Calculated properties

Cu(111)/Mg4Nb2O9(0001) stack, fit 2
functional: r²SCAN+rVV10 with HSE06 band edges
remark: this method failed a lab check: a barrier's change between two metals on one substrate
barrier height ΦBn: 2.37 eV
barrier height ΦBp: 2.88 eV

a-Ca0.6Sr0.4O/GaN interface
functional: dielectric-dependent PBE0
remark: a learned potential made the glass
computed energy gap of the insulator: 4.55 eV